Simulation summary

Compound; Space group; System; Theory; Result
orthorhombic ZrTaN3; Pnma; -; PET-MAD-S 1.6 (machine-learned potential); bulk modulus 277 GPa
ZrNbW4; F-43m; neutral Nb-on-W antisite, 24-atom cell; DFT-LDA; density of states within about 0.4 eV of the Fermi level 0.574 states/eV per atom